AlGe2Ru3 in P4/mmm, No. 123 by r²SCAN → unscreened plasma frequency 6.26 eV, v_F,rms 9.18 ×10⁵ m/s, λ × ρ_0 11.9 ×10⁻¹⁶ Ω m², minimum plasma frequency 5.56 eV, largest principal value of ω_p 6.58 eV, resistivity scaling figure of merit ρλ for the best axis 10.8 ×10⁻¹⁶ Ω m²